{"compound": "amorphous Si0.66N0.34:H (50 at.% H, density 2.175 g/cm³)", "method": "r2SCAN+rVV10", "remark": "a learned potential made the glass", "Young's modulus [GPa]": 81.2, "mean bond length [Å]": 1.861, "energy of formation [eV/atom]": -0.249, "P [GPa]": 8.4}